Simulation summary

With DFT-LDA, we obtain for a two-dimensional crystal of Sb₂STe₂ (space group R3̄m, #166) (1 monolayer) a hole effective mass (harmonic mean over directions) of 0.208 m_0.

Calculations on a sheet of MgS2C2O6F6 (space group R-3) (2 layers) with rVV10 (remark: doubtful) yield a hole effective mass (harmonic mean over directions) of 5.364 m_0.

With r2SCAN meta-GGA, we obtain for Sc2AsPO6 (space group R3m) a hole effective mass (harmonic mean over directions) of 4.733 m_0, a VRH shear modulus G of 29.66 GPa, a Young's modulus (Voigt–Reuss–Hill average) of 80.54 GPa, a C11 of 187.7 GPa, a C12 of 116.4 GPa and a C13 of 62.81 GPa.

With r2SCAN meta-GGA, we obtain for WMo₂S₅Te (space group Cm, #8) a hole effective mass (harmonic mean over directions) of 0.844 m_0.